trigonal Br2 K1 Tl1 [P3̄m1, No. 164], (112̄0) surface, d_slab = 9.0 Å by DFT-PBEsol => surface energy 0.18 J/m2
rhombohedral C1 O1 V2 [R3̄m, No. 166], (112̄0) surface, d_slab = 7.3 Å by DFT-PBEsol => surface energy 2.65 J/m2
GaAlO3 [R3c], (11-20) surface, 7.4 Å film by PBE+D3 (remark: doubtful: it includes the strain energy of another functional's geometry) => surface energy 2.02 J/m2
MnTe [P63/mmc], (11-20) surface, 8.3 Å film by PET-OMat-S (machine-learned potential) (remark: not the ground state) => surface energy 0.41 J/m2
hexagonal Cd1 Cu2 Li1 [P6₃/mmc, No. 194], (101̄0) surface, d_slab = 11.0 Å by DFT-PBE (remark: doubtful: it includes the strain energy of another functional's geometry) => surface energy 1.10 J/m2
hexagonal Pd₂Si, (101̄0) surface, d_slab = 5.6 Å by PET-MAD-S 1.6 (machine-learned potential) => surface energy 1.65 J/m2
TiCr2Si6 [C222], (001) surface, 12.7 Å film by DFT (LDA) (remark: doubtful: it includes the strain energy of another functional's geometry) => surface energy 2.35 J/m2
cubic H6 Mg2 Os1 [Fm3̄m, No. 225], (111) surface, d_slab = 15.3 Å by DFT-PBE (remark: doubtful: it includes the strain energy of another functional's geometry) => surface energy 0.43 J/m2